Calculated properties

Q: What does r2SCAN+rVV10 give for the reaction B-C + H2 → B-H + H-C of one molecule with one B-C bond in a-SiBCN (8 at.% H, Si28B24N54C8H10 supercell) (at one 1.55 Å bond picked as typical, with the attacked B bonded to 2 N and 1 C, and the leaving C to 2 B and 2 Si at angles of 99°, 111° and 118° to the bond, in the product) (remark: the glass is a bond-switching model)?
A: The Bader charge on the attacked B atom is 2.13 e, the Bader charge of the leaving carbon is -2.11 e, the net Bader charge on the reacting molecule's attacking H is -0.62 e and the Bader charge q(H) of the transferred atom is 0.00 e.

Task: estimate the r2SCAN+rVV10 result for the reaction B-O + HF → B-F + H-O of one molecule with one B-O bond in Si30B8O72 model of borosilicate glass with four B for every 15 Si (at one 1.37 Å bond picked for a low transition state, with the attacked B bonded to 3 O, and the leaving O to 1 B and 1 Si at an angle of 125° to the bond, with the molecule beside it, before it reacts) (remark: the glass is a bond-switching model).
Answer: Bader charge on the attacked B atom 2.43 e, Bader charge of the leaving oxygen -1.62 e, Bader effective charge of the F atom originating from the molecule -0.80 e and Bader charge q(H) of the transferred atom 0.77 e